Q: What does DFT-r2SCAN give for an O vacancy holding one H (charge 0; as H on metal; the missing O was bonded to 2 Ga and 1 Zn; nearest metals Zn at 1.8 Å, Ga at 1.9 Å, Ga at 1.9 Å, Zn at 3.2 Å and In at 3.3 Å) in amorphous-phase InGaZnO4 (remark: not checked against measurements; a learned potential made the glass; it may ionize in a larger cell; this form is never the stable one in HSE06)?
A: The standard deviation of the whole ESR pattern from In, Ga and H hyperfine splittings is 130.7 mT, the standard deviation of the whole ESR pattern from In, Ga and H hyperfine splittings (without the nucleus that adds most) is 28.3 mT and the participation ratio of the spin (as a share of a cell of about 170 atoms) is 0.027.

Q: What does HSE06 on r2SCAN geometries give for an O vacancy (charge +1) in a-InGaZnO (In:Ga:Zn = 2:3:1) (remark: not checked against measurements; a learned potential made the glass; such forms are almost never the stable ones; some sites may ionize in a larger cell; some sites aren't minima in HSE06)?
A: The standard deviation of the whole ESR pattern from In, Ga and H hyperfine splittings (mean over 26 sites) is 239.8 mT, the standard deviation of the whole ESR pattern from In, Ga and H hyperfine splittings (lowest of 26 sites) is 9.3 mT, the standard deviation of the whole ESR pattern from In, Ga and H hyperfine splittings (highest of 26 sites) is 720.9 mT and the scatter (1σ) of the standard deviation of the whole ESR pattern from In, Ga and H hyperfine splittings (over 26 sites) is 218.4 mT.

Q: What does HSE06 on r2SCAN geometries give for an O vacancy holding two H (charge +1; as two H on metals; the missing O was bonded to 2 In and 2 Zn; nearest metals Zn at 1.8 Å, Zn at 2.4 Å, In at 2.5 Å, In at 2.6 Å and Zn at 2.7 Å) in amorphous ternary oxide containing indium and zinc in a mole ratio of 1 to 3 (remark: not checked against measurements; a learned potential made the glass; the structure isn't a minimum in HSE06; this form is never the stable one in HSE06)?
A: The standard deviation of the whole ESR pattern from In, Ga and H hyperfine splittings is 19.7 mT, the standard deviation of the whole ESR pattern from In, Ga and H hyperfine splittings (without the nucleus that adds most) is 12.8 mT and the participation ratio of the spin (as a share of a cell of about 150 atoms) is 0.061.

Q: What does LAK on r2SCAN geometries give for an O vacancy (charge +1; the missing O was bonded to 1 In, 1 Ga and 1 Zn; nearest metals Zn at 1.7 Å, Ga at 2.0 Å, In at 2.2 Å, Ga at 2.8 Å and Zn at 3.5 Å) in a-InGaZnO (In:Ga:Zn = 2:1:1) (remark: not checked against measurements; a learned potential made the glass; it may ionize in a larger cell; this form is never the stable one in HSE06)?
A: The standard deviation of the whole ESR pattern from In, Ga and H hyperfine splittings is 45.0 mT, the standard deviation of the whole ESR pattern from In, Ga and H hyperfine splittings (without the nucleus that adds most) is 8.7 mT and the participation ratio of the spin (as a share of a cell of about 170 atoms) is 0.052.

Task: estimate the HSE06 on r2SCAN geometries result for an O vacancy holding one H (charge 0; with one electron trapped on metals) in amorphous-phase Ga2O3 (remark: not checked against measurements; a learned potential made the glass; such forms are almost never the stable ones; some sites may ionize in a larger cell).
Answer: standard deviation of the whole ESR pattern from In, Ga and H hyperfine splittings (mean over 23 sites) 111.9 mT, standard deviation of the whole ESR pattern from In, Ga and H hyperfine splittings (lowest of 23 sites) 41.4 mT, standard deviation of the whole ESR pattern from In, Ga and H hyperfine splittings (highest of 23 sites) 191.5 mT and scatter (1σ) of the standard deviation of the whole ESR pattern from In, Ga and H hyperfine splittings (over 23 sites) 42.5 mT

Task: estimate the LAK on r2SCAN geometries result for an O vacancy holding one H (charge 0; as H on metal; the missing O was bonded to 1 In and 3 Zn; nearest metals In at 1.9 Å, Zn at 1.9 Å, In at 2.4 Å, In at 2.6 Å and Zn at 3.2 Å) in amorphous ternary oxide containing indium and zinc in a mole ratio of 1 to 2 (remark: not checked against measurements; a learned potential made the glass; it may ionize in a larger cell; this form is never the stable one in HSE06).
Answer: standard deviation of the whole ESR pattern from In, Ga and H hyperfine splittings 178.5 mT, standard deviation of the whole ESR pattern from In, Ga and H hyperfine splittings (without the nucleus that adds most) 5.3 mT and participation ratio of the spin (as a share of a cell of about 160 atoms) 0.072

Q: What does LAK on r2SCAN geometries give for an O vacancy (charge +1; the missing O was bonded to 2 In and 2 Zn; nearest metals In at 2.0 Å, Zn at 2.0 Å, In at 2.5 Å, Zn at 2.6 Å and Zn at 3.5 Å) in amorphous In-Ga-Zn oxide (In:Ga:Zn = 1:1:2) (remark: not checked against measurements; a learned potential made the glass; this form is never the stable one in HSE06)?
A: The standard deviation of the whole ESR pattern from In, Ga and H hyperfine splittings is 492.6 mT, the standard deviation of the whole ESR pattern from In, Ga and H hyperfine splittings (without the nucleus that adds most) is 6.3 mT and the participation ratio of the spin (as a share of a cell of about 160 atoms) is 0.034.

Task: estimate the DFT-r2SCAN result for an O vacancy holding two H (charge +1; as unbonded H and H on metal; the missing O was bonded to 3 Ga; nearest metals Ga at 1.7 Å, Ga at 2.1 Å, Ga at 2.5 Å, Ga at 3.0 Å and Ga at 3.4 Å) in amorphous Ga-Zn oxide (Ga:Zn = 5:1) (remark: not checked against measurements; a learned potential made the glass; this form is never the stable one in HSE06).
Answer: standard deviation of the whole ESR pattern from In, Ga and H hyperfine splittings 23.2 mT, standard deviation of the whole ESR pattern from In, Ga and H hyperfine splittings (without the nucleus that adds most) 4.7 mT and participation ratio of the spin (as a share of a cell of about 170 atoms) 0.018